compound  system  functional  zero-point correction to the adsorption energy before reaction [eV]  zero-point correction to the reaction energy (from the separated reactants to the product) [eV]
dimer-reconstructed Si(100)-(2×1) surface with each dimer atom capped by one Br  etch step (*Si)2(*SiBr)SiBr + H(g) → Si-H-Si, with the radical bridging the two atoms whose bond has parted (H• breaking the Si-Si back bond), 1.18 nm² surface cell  r2SCAN+rVV10  0.03  0.16